Calculated properties

At the HSE06 ΔSCF on r2SCAN geometries level, Al on La's site next to F on O's site in hexagonal La2O3 in P-3m1 (charge +1, on the O site with 6 La at 2.73 Å, atom: F with 5 La at 2.56 to 2.88 Å and 6 O at 2.95 to 3.21 Å, part of the defect) (remark: such values missed their lab check, which had only other elements) shows a core-level F 1s binding-energy shift (relative to F on O's site at charge +1) of -0.35 eV. According to r2SCAN+rVV10//rev-vdW-DF2, AlHCl adsorbed on the Al/Cu-terminated (101) surface of θ-CuAl₂ (remark: the same calculation in rev-vdW-DF2 missed its lab check) has a formation energy (against Al(s) and HCl(g)) of -1.71 eV. At the HSE06 on r2SCAN geometries level, a Zn atom (bonded to 4 O; 2.63 Å from the defect) at interstitial H (charge -1; as H on metal; nearest metals In at 1.8 Å, Ga at 2.2 Å, Zn at 2.6 Å, Zn at 2.7 Å and Ga at 2.9 Å) in amorphous In-Ga-Zn-O (In:Ga:Zn = 5:1:6) (remark: such values missed their lab check; a learned potential made the glass; usually not the lowest form at this charge; the sign means little, as η is near 1) shows a quadrupole coupling C_Q of ⁶⁷Zn of -20.5 MHz. According to r2SCAN on HSE06 geometries, interstitial Ta in 4H-SiC in P63mc (4H polytype, charge +2, spin 1/2, about Cs symmetry, nucleus: C with 3 Si at 1.84 to 1.93 Å and 1 Ta at 2.03 Å, 2.03 Å from the atom with the most spin) has a net spin on the atom (in its Voronoi cell) of 0.083 electrons. At the ωB97X-D3(BJ) level, gaseous Cr(CO)4(N2)⁺ (quartet, cation of: tetracarbonyl(dinitrogen)chromium) (remark: a ground state's spin is unsure) shows a Cr-C distance (center to ligand) of 2.041 Å, a Cr-N distance (center to ligand) of 2.344 Å, a smallest C-Cr-C angle of 89 degrees, a largest C-Cr-C angle of 166 degrees and a C-Cr-N angle of 97 degrees. According to r2SCAN on HSE06 geometries, a substitutional Al impurity at the Zn site complexed with a substitutional Cu impurity at the Zn site in wurtzite ZnO in P6₃mc, hexagonal (charge +1, spin 1/2, about Cs symmetry, nucleus: Al with 4 O at 1.77 to 1.79 Å, part of the defect, 3.28 Å from the atom with the most spin) (remark: the isotropic part lacks core polarization) has an isotropic ²⁷Al hyperfine coupling a of -0.81 MHz and an axial ²⁷Al hyperfine coupling b (A∥ = a + 2b) of 0.52 MHz. According to optB88-vdW//rev-vdW-DF2, H₂* → 2 H* on hfac-precovered Rh(211) (2.2 hfac nm⁻²) (1.78 nm² cell, hfac: hexafluoroacetylacetonate) (remark: the same calculation in rev-vdW-DF2 missed its lab check on clean surfaces' barriers; the search may have missed a lower arrangement of the layer; the clean surface's cell may differ in width) has an energy of the transition state less that on the clean surface, both relative to the gas of 0.31 eV. At the transition-state theory on rev-vdW-DF2//r2SCAN+rVV10 level, the etch step (*Ge)SiF3 + H2O(g) → *GeH + SiF3(OH)(g) (H2O breaking the last Si-Ge back bond) on Ge(111), with one H on each top Ge atom (1.25 nm² cell) (remark: r2SCAN+rVV10 missed its lab check on barriers) shows a log10 of the rate of crossing the barrier in s⁻¹ (from the gas at 1 Torr, per free site, 25 °C) of -15.4, a log10 of the rate of crossing the barrier in s⁻¹ (from the gas at 1 Torr, per free site, 250 °C) of -7.8, a log10 of the rate of crossing the barrier in s⁻¹ (from the gas at 1 Torr, per free site, 600 °C) of -3.6 and a log10 of the rate constant of crossing the barrier in s⁻¹ (from the adsorbed state, 25 °C) of -8.1. According to r2SCAN+rVV10, an O atom (in C6H16O4V; bonded to H and V; accepting 2 H bonds from O, donating an H bond to O; one of 2 alike) of the adsorbed product of the step O-VO(OiPr)2* + H2O → O-V(OH)2(OiPr)2* (earlier: VO(OiPr)3 binds at O-H and loses OiPr as iPrOH) on α-cristobalite SiO₂(101) slab with single (Q3) silanols at a coverage of 4.9 nm⁻² (coverage 0.61 per nm²) (remark: the product may have lower forms) has a bond length O-H of 0.97 Å, a bond length O-V of 1.92 Å, a shortest hydrogen-bond length from H to its acceptor (accepted from O) of 1.76 Å, a hydrogen-bond length from H to its acceptor (donated to O) of 1.85 Å and a height above the adsorbate-free surface's top heavy atom of 0.7 Å. At the r2SCAN-D4/SMD//B3LYP-D4 level, Si-Si bond oxidation in an aqueous medium with HO₂⁻ as the oxidant (silicon represented by a SiH(SiH₃)₂-SiH₃ cluster) (4 further explicit waters, etchant at 1 mol/L, multistep oxidation) (remark: this method missed its lab check) shows a Gibbs energy of the reactant complex relative to the separated reactants (25 °C) of 30.5 kJ/mol, a Gibbs energy of the first transition state relative to the separated reactants (Si-O forms, 25 °C) of 35.3 kJ/mol, a Gibbs energy of the intermediate relative to the separated reactants (with the bond whole, 25 °C) of 21.0 kJ/mol, a Gibbs energy of the second transition state relative to the separated reactants (Si-O forms, Si-Si breaks, O-O breaks and H transfer, 25 °C) of 16.1 kJ/mol and a Gibbs energy of the product complex relative to the separated reactants (25 °C) of -469.8 kJ/mol. At the harmonic transition-state theory on rev-vdW-DF2 level, HCOOH(a) → HCO(a) + OH(a) on Ir(211) precovered with 1.8 × 10¹⁴ CH₂CHCH₂/cm² (1.09 nm² cell) (remark: this method missed its lab check on clean surfaces' barriers; any barrier to entering the layer is left out) shows a log10 of the reaction probability per collision from the gas (300 °C, if the layer doesn't block it) of -0.2. At the DFT-r2SCAN level, an O atom (bonded to 3 Ga; 3.19 Å from the defect) at an O vacancy holding one H (charge +1; as H on metal; the missing O was bonded to 3 Ga; nearest metals Ga at 1.8 Å, Ga at 2.2 Å, Ga at 2.3 Å, Ga at 3.1 Å and Ga at 3.6 Å) in Ga₂O₃ with an amorphous structure (remark: such values missed their lab check; a learned potential made the glass) shows a quadrupole coupling C_Q of ¹⁷O of 3.80 MHz and a field-gradient asymmetry η of 0.34. According to DFT-HSE06, Fe in an interstitial position in m-HfO₂ (remark: a lower state may be missing; less sure for a partly filled d or f shell; a charge may not be stable; the carriers may be the host's own; the host's gap may be too narrow; this method missed its lab check) has a transition level above valence band (+4/+3) of 0.15 eV. At the r2SCAN+rVV10//rev-vdW-DF2 level, adsorbed CH₃NH on the Al-terminated ZrAl₃(110) slab in the D0₂₃ structure (remark: the same calculation in rev-vdW-DF2 missed its lab check) shows a formation energy (against CH4(g), NH3(g) and H2(g)) of -0.59 eV. According to ωB97M-V//ωB97X-D3(BJ), the gas-phase proton-transfer reaction Mo(OH)F₅ + H₂O → Mo(OH)₂F₄ + HF has a Eckart tunneling factor at the highest transition state (100 °C) of 1.2, a Eckart tunneling factor at the highest transition state (200 °C) of 1.1, a Eckart tunneling factor at the highest transition state (300 °C) of 1.1 and a Eckart tunneling factor at the highest transition state (400 °C) of 1. At the r2SCAN+rVV10 with HSE06 band edges level, Al in an interstitial position in alpha-As₂Se₃ (in the growth that favours it most, with chemical potentials relative to the elements of -2.13 eV for Al) (remark: a lower state may be missing; not checked against measurements) shows a formation energy with Fermi level at valence band top (charge 0) of 2.43 eV and a formation energy with Fermi level at valence band top (charge -1) of 3.58 eV.